DFT results

the gas-phase reaction RhCp(chd) → RhCp + chd, chd: 1,3-cyclohexadiene by ωB97M-V//PBE0-D3(BJ) (remark: not checked against measurements; unsure, as CCSD(T) disagrees) -> bond dissociation energy at 298 K (as an enthalpy) 305.9 kJ/mol, ΔGr at 298 K and 1 bar 248 kJ/mol, ΔGr at 500 K and 1 bar 207 kJ/mol, ΔGr at 700 K and 1 bar 167 kJ/mol